Task: estimate the LAK on r2SCAN geometries result for an O atom (bonded to 3 Ga; 2.68 Å from the defect) at interstitial H (charge -1; as H on metal; nearest metals Ga at 1.5 Å, In at 2.2 Å, Ga at 2.7 Å, Ga at 3.1 Å and Ga at 3.2 Å) in amorphous In-Ga mixed oxide with a molar In-to-Ga ratio of 1:5 (remark: such values missed their lab check; a learned potential made the glass; usually not the lowest form at this charge).
Answer: nuclear quadrupole coupling constant C_Q of ¹⁷O 4.75 MHz